Calculated properties

- V₂Zn₂BaO₈ in No. 148: r²SCAN + SOC VB spin splitting 0.00 meV, linear-in-k valence-band spin-splitting parameter 0.00 eV Å, spin splitting of the conduction band 0.00 meV, spin-splitting coefficient α for conduction electrons 0.00 eV Å
- BaH2I in Fmmm: r²SCAN + SOC VB spin splitting 0.00 meV, linear-in-k valence-band spin-splitting parameter 0.00 eV Å, spin splitting of the conduction band 0.00 meV, spin-splitting coefficient α for conduction electrons 0.00 eV Å
- AlPb₂TlF₈ in No. 2: r²SCAN + SOC VB spin splitting 0.00 meV, linear-in-k valence-band spin-splitting parameter 0.00 eV Å, spin splitting of the conduction band 0.00 meV, spin-splitting coefficient α for conduction electrons 0.00 eV Å
- K₂IF₇ in No. 15: r²SCAN + SOC VB spin splitting 0.00 meV, linear-in-k valence-band spin-splitting parameter 0.00 eV Å, spin splitting of the conduction band 0.00 meV, spin-splitting coefficient α for conduction electrons 0.00 eV Å